Relaxed structures from a DFT study of an O vacancy near the interface of HfO2 on In-terminated InP(001)

They can include metastable forms and reference structures, such as a clean host or a free molecule. Learned potentials proposed many of the starting structures, and made any amorphous part.

A reaction's end (H4Hf40In48O90P40), relaxed in HSE06:
222
Lattice="11.8136 0 0 0 11.8136 0 -0.8021 0.7051 27.9106" pbc="T T T"
In 9.199 5.585 0.138
O 1.325 1.611 0.24
In 11.738 8.825 0.299
In 5.323 9.325 0.299
In 8.9 0.213 0.668
H 9.91 10.552 0.721
In 11.628 3.19 0.767
In 2.764 0.153 1.157
P 7.212 4.54 1.491
P 10.082 7.476 1.633
P 4.068 7.577 1.616
P 1.408 4.893 1.68
P 7.026 10.593 1.719
P 4.346 1.946 1.828
P 1.099 10.382 2.007
P 10.099 1.81 2.171
In 5.713 6.112 2.981
In 8.553 9.048 3.072
In 2.727 3.383 3.239
In 11.616 6.133 3.216
In 5.682 0.257 3.283
In 2.733 8.955 3.333
In 8.482 3.3 3.361
In 11.553 0.194 3.455
P 7.118 7.569 4.581
P 1.318 1.763 4.689
P 10.082 4.731 4.718
P 4.279 4.767 4.672
P 9.999 10.463 4.699
P 4.172 10.572 4.703
P 7.104 1.721 4.786
P 1.203 7.577 4.783
In 11.566 3.197 6.137
In 5.682 9.066 6.113
In 8.61 0.2 6.184
In 2.72 0.258 6.194
In 5.633 3.236 6.206
In 2.751 6.146 6.199
In 8.6 6.189 6.172
In 11.537 9.09 6.209
P 10.109 1.695 7.607
P 1.215 4.682 7.61
P 4.201 7.653 7.646
P 7.139 10.525 7.624
P 1.203 10.613 7.638
P 4.162 1.755 7.662
P 7.151 4.687 7.652
P 10.072 7.625 7.674
In 5.67 0.234 9.042
In 2.645 3.225 9.114
In 8.642 3.175 9.089
In -0.242 6.147 9.125
In 5.682 6.177 9.122
In 2.682 9.124 9.098
In -0.259 0.26 9.155
In 8.62 9.099 9.156
P 7.168 1.657 10.527
P 4.125 4.73 10.534
P 4.179 10.626 10.521
P 1.159 1.806 10.618
P 10.107 4.639 10.569
P 7.172 7.606 10.617
P 1.196 7.676 10.581
P 10.113 10.559 10.626
In 5.621 3.17 11.852
In 2.691 0.309 11.953
In 5.677 9.162 11.968
In 8.681 6.092 12.091
In 2.683 6.232 12.058
In 8.613 12.004 12.075
In -0.24 3.323 12.197
In -0.295 9.05 12.183
P 4.242 1.702 13.446
P 7.052 4.571 13.351
P 4.209 7.777 13.465
P 1.316 10.647 13.454
P 9.998 1.753 13.558
P 1.2 4.885 13.597
P 10.089 7.505 13.62
P 7.119 10.525 13.571
In 3 3.513 14.614
H 10.256 4.638 14.625
In 5.7 6.178 14.735
In 11.344 11.845 14.766
In 8.189 2.911 14.921
In 8.436 8.852 14.995
In 2.933 9.382 14.966
In 5.713 12.085 14.967
O 10.259 10.106 15.239
In 11.2 5.911 15.494
O 4.099 5.139 15.605
O 7.122 7.152 15.929
O 6.921 1.613 15.97
H 8.518 4.22 16.041
O 4.351 10.706 15.964
H 2.042 8.724 16.275
O 2.47 3.143 16.606
O -0.274 11.825 16.818
O 11.195 7.727 16.927
O 1.01 5.653 17.026
Hf 10.671 9.763 17.121
O 10.515 4.817 17.231
O 8.557 9.064 17.163
Hf 3.013 5.133 17.303
O 4.802 1.207 17.766
O 8.977 2.035 17.846
O 3.033 7.112 17.846
O 6.644 11.312 17.772
Hf 7.248 7.45 17.932
Hf 4.663 10.929 17.908
O 6.851 3.756 17.998
Hf 8.823 4.137 17.986
Hf 6.884 1.596 18.167
Hf 2.979 2 18.211
O 5.725 8.805 18.216
O 0.643 9.421 18.241
O 0.549 2.399 18.286
Hf 0.88 7.387 18.312
O 9.675 11.102 18.303
Hf 10.799 1.042 18.426
O 4.102 3.87 18.404
O 2.734 11.741 18.412
Hf 0.073 4.259 18.662
O 5.674 6.322 18.7
O 8.384 5.909 18.958
Hf 7.966 10.321 19.027
O 1.843 5.105 19.216
Hf 4.262 7.706 19.345
O 10.048 3.774 19.48
O 8.279 8.271 19.517
O 3.888 9.778 19.512
Hf 5.641 4.436 19.589
O 0.265 11.705 19.607
Hf 1.752 10.35 19.676
O 7.609 0.507 19.863
O 6.065 2.509 19.939
O -0.509 7.026 19.961
O 2.062 8.116 19.979
O 2.918 2.443 20.158
O 10.353 1.422 20.581
O 4.02 5.419 20.642
Hf 9.323 6.862 20.593
O 9.414 10.244 20.619
O 6.673 9.915 20.715
O 0.237 4.064 20.766
O 4.933 12.065 20.831
Hf 2.192 4.308 21.145
O 4.776 7.925 21.345
Hf 10.933 11.448 21.326
O 0.498 9.836 21.404
Hf 4.803 10.15 21.435
Hf 6.678 1.365 21.471
Hf 10.217 3.272 21.454
O 6.418 4.951 21.526
O 2.75 11.063 21.509
O 9.234 5.128 21.676
Hf 3.306 1.253 21.787
Hf 0.983 7.768 21.768
O 8.188 2.704 22.055
Hf 8.166 9.933 22.111
O 8.437 7.888 22.284
O 1.935 2.712 22.369
O 1.817 5.944 22.416
Hf 4.95 6.094 22.368
O 4.922 2.12 22.568
O 0.446 12.252 22.649
O 6.822 11.495 22.743
O 9.65 11.167 22.897
O -0.501 7.638 22.969
O 2.285 8.731 23.015
Hf 7.806 4.496 23.177
O -0.662 3.362 23.277
O 3.924 4.546 23.273
Hf 1.602 10.653 23.305
O 4.639 10.123 23.433
O 2.731 0.736 23.784
O 6.54 6.07 23.829
Hf 0.736 2.048 23.95
O 9.087 5.848 24.239
O 4.045 6.808 24.163
O 8.053 9.707 24.179
O -0.067 9.945 24.33
O 6.533 3.211 24.353
Hf 4.582 2.977 24.452
Hf 2.242 5.628 24.463
Hf 8.077 7.636 24.451
Hf 6.27 10.795 24.644
O 8.909 3.356 24.655
O 2.14 3.545 24.727
O 10.841 0.835 24.782
O 0.177 5.846 24.847
O 6.041 8.444 24.789
Hf 3.728 8.779 24.848
Hf 9.87 10.713 24.847
O 5.277 0.837 24.993
Hf -0.111 7.968 24.955
O 2.453 10.35 25.145
Hf 10.426 4.577 25.151
O 1.967 7.565 25.319
O 9.779 8.472 25.385
O 7.965 11.846 25.41
Hf 7.761 2.013 25.615
Hf 5.519 6.527 25.721
Hf 3.422 12.056 25.795
O -0.098 3.153 25.877
O 1.434 1.177 25.954
O 5.008 4.603 26.016
O 4.815 10.365 26.122
O 7.42 6.841 26.33
O 3.723 2.354 26.391
Hf -0.622 1.135 26.67
Hf 1.854 3.219 26.699
O 2.235 5.188 26.703
O 4.204 7.71 26.657
O 10.663 10.999 26.769
O 9.359 1.88 26.962
O 9.844 5.015 27.126
O 0.212 8.179 27.098
O 6.761 2.238 27.323
In 1.998 7.123 27.553
In 5.18 3.478 27.838
O 3.173 11.608 27.772

A reaction's end (H2Hf40In48O90P40), relaxed in HSE06:
220
Lattice="11.8136 0 0 0 11.8136 0 -0.8021 0.7051 27.9106" pbc="T T T"
O 1.341 1.677 0.237
In 9.107 5.644 0.272
In 11.758 8.835 0.289
In 5.297 9.352 0.325
H 9.631 10.528 0.325
In 8.771 0.196 0.674
In 11.54 3.127 0.835
In 2.735 0.192 1.173
P 7.16 4.519 1.575
P 4.037 7.589 1.647
P 1.347 4.856 1.677
P 10.078 7.534 1.673
P 6.956 10.585 1.818
P 4.334 1.938 1.902
P 1.07 10.401 2.018
P 10.012 1.724 2.215
In 5.643 6.094 3.017
In 8.498 9.027 3.125
In 11.577 6.102 3.223
In 2.654 3.367 3.251
In 2.673 8.945 3.349
In 5.609 0.237 3.369
In 8.428 3.245 3.411
In 11.502 0.153 3.498
P 7.056 7.537 4.611
P 1.259 1.732 4.712
P 4.207 4.741 4.692
P 10.029 4.699 4.734
P 9.945 10.43 4.739
P 1.15 7.549 4.793
P 4.098 10.534 4.756
P 7.049 1.69 4.851
In 5.613 9.019 6.143
In 2.635 0.216 6.221
In 11.495 3.149 6.152
In 5.551 3.207 6.223
In 2.681 6.111 6.21
In 8.52 6.135 6.183
In 11.472 9.036 6.221
In 8.552 11.969 6.22
P 10.055 1.637 7.64
P 1.146 4.637 7.611
P 7.074 10.477 7.643
P 4.084 1.718 7.668
P 7.057 4.653 7.675
P 4.124 7.605 7.669
P 9.993 7.573 7.669
P 1.126 10.554 7.656
In 5.588 12.002 9.03
In 8.549 3.117 9.071
In 2.566 3.175 9.112
In 11.489 6.095 9.101
In 2.601 9.069 9.111
In 5.569 6.116 9.156
In 8.55 9.037 9.156
In 11.477 11.982 9.186
P 7.075 1.608 10.506
P 10.029 4.584 10.524
P 4.098 10.579 10.508
P 1.12 1.714 10.609
P 3.994 4.679 10.576
P 1.095 7.613 10.578
P 7.076 7.566 10.609
P 10.049 10.447 10.661
In 5.528 3.108 11.847
In 8.541 5.989 12.014
In 5.571 9.114 11.955
In 2.628 12.036 11.984
In 8.53 11.953 12.028
In 11.461 3.187 12.098
In 2.527 6.177 12.086
In 11.457 8.94 12.235
P 6.98 4.492 13.313
P 4.067 7.745 13.442
P 4.173 1.636 13.462
P 9.878 1.726 13.463
P 7.026 10.491 13.516
P 1.25 10.562 13.498
P 1.023 4.749 13.606
P 9.967 7.33 13.626
In 2.905 3.434 14.618
In 5.624 6.144 14.593
In 11.244 11.867 14.668
In 8.377 8.86 14.916
In 2.936 9.392 15.018
In 5.718 12.078 14.993
In 8.228 3.006 15.059
O 10.142 10.138 15.142
In 11.353 6.065 15.441
O 4.05 5.073 15.497
O 6.963 7.251 15.772
O 6.955 1.489 16.037
O 4.371 10.671 15.999
H 2.138 8.704 16.398
O 2.491 3.092 16.635
O -0.447 7.855 16.672
O -0.315 11.789 16.731
O 10.614 4.709 16.841
O 1.111 5.718 16.967
Hf 10.652 9.807 17.026
O 8.575 9.033 17.104
Hf 3.101 5.08 17.28
Hf 8.874 4.018 17.628
O 4.88 1.156 17.812
Hf 7.231 7.499 17.753
O 3.144 7.046 17.876
Hf 4.712 10.872 17.95
O 6.692 11.24 17.896
O 9.065 2.01 17.969
O 6.958 3.704 18.03
Hf 1.016 7.513 18.117
Hf 6.953 1.53 18.228
Hf 3.113 1.99 18.223
O 0.357 2.504 18.227
O 5.694 8.809 18.204
O 0.591 9.5 18.247
O 4.263 3.833 18.316
O 8.452 5.933 18.253
O 9.707 11.032 18.343
Hf 10.858 1.012 18.396
O 2.776 11.74 18.42
Hf 0.085 4.43 18.533
O 5.792 6.326 18.749
O 1.992 4.831 19.077
Hf 8.026 10.239 19.137
O -0.454 6.653 19.325
O 9.949 4.266 19.385
Hf 4.347 7.671 19.372
O 8.366 8.081 19.477
Hf 5.708 4.415 19.599
O 3.886 9.747 19.55
O 0.312 11.76 19.632
Hf 1.761 10.386 19.686
Hf 9.454 6.401 19.946
O 1.998 8.1 19.936
O 7.668 12.294 19.939
O 6.098 2.487 19.955
O 3.009 2.439 20.154
O 10.365 1.481 20.521
O 0.234 4.138 20.649
O 4.067 5.376 20.632
O 9.41 10.209 20.695
O 6.692 9.875 20.776
O 5 12.058 20.9
Hf 2.189 4.286 21.063
Hf 10.222 3.342 21.34
Hf 10.925 11.481 21.323
O 4.749 7.902 21.374
O 0.548 9.883 21.426
Hf 6.752 1.406 21.522
O 6.483 4.986 21.52
Hf 4.806 10.145 21.466
O 2.775 11.124 21.51
O 9.257 5.253 21.621
Hf 3.385 1.29 21.821
Hf 1.241 7.867 21.864
O 8.244 2.8 22.03
Hf 8.159 9.955 22.236
O 1.96 2.737 22.323
O 1.918 5.958 22.379
Hf 4.992 6.072 22.397
O 4.992 2.164 22.603
O 8.196 8.03 22.589
O 0.423 12.288 22.648
O 6.909 11.597 22.811
O 9.717 11.148 22.941
O -0.291 7.704 22.975
O 2.493 8.865 22.997
O -0.653 3.317 23.082
Hf 7.908 4.619 23.173
Hf 1.619 10.752 23.327
O 3.999 4.56 23.351
O 4.767 10.187 23.466
O 2.716 0.764 23.78
Hf 0.699 2.132 23.893
O 6.54 6.041 23.891
O 4.06 6.837 24.178
O 9.12 5.971 24.31
O 6.655 3.243 24.381
Hf 2.263 5.664 24.448
O 8.034 9.862 24.387
O -0.013 10.018 24.382
Hf 4.708 3.025 24.516
Hf 8.047 7.759 24.549
O 9.039 3.487 24.634
O 2.104 3.596 24.696
Hf 6.295 10.98 24.711
O 10.824 0.911 24.798
O 0.186 5.895 24.896
O 6.013 8.43 24.87
Hf 3.815 8.835 24.851
Hf 9.9 10.783 24.9
O 5.216 0.926 25.011
Hf -0.086 8.03 24.964
O 2.512 10.397 25.146
O 1.984 7.634 25.249
Hf 10.392 4.76 25.345
O 9.823 8.568 25.43
O 8.007 12.053 25.434
Hf 7.926 2.184 25.69
O -0.108 3.237 25.83
Hf 5.518 6.531 25.756
Hf 3.391 12.118 25.826
O 1.435 1.236 25.964
O 5.083 4.588 26.075
O 4.856 10.447 26.169
O 3.705 2.424 26.435
O 7.373 6.845 26.442
Hf -0.587 1.216 26.672
Hf 1.836 3.295 26.663
O 2.292 5.253 26.672
O 4.172 7.74 26.688
O 10.706 11.085 26.825
O 9.471 2.097 27.056
O 0.27 8.215 27.112
O 9.787 5.104 27.257
O 6.784 2.276 27.351
In 2.078 7.19 27.504
O 3.142 11.633 27.795
In 5.162 3.466 27.895
